First-principles data

Q: What does HSE06-D3(BJ)//r2SCAN+rVV10 with a CCSD(T) cluster correction give for the etch step (*O)SiF3 + HCl(g) + H2O(g) → *OH + H2O(g) + SiClF3(g) (HCl breaking the last Si-O back bond, with H2O as the proton's relay; once the site has reacted with 1 HF) on α-quartz SiO2(0001) with 9.7 geminal silanols per nm² (1.44 nm² cell) (remark: not checked against measurements; a proton is already shared or passed in the adsorbed state)?
A: The co-adsorption energy of the two reactant molecules (negative if bound) is -0.88 eV.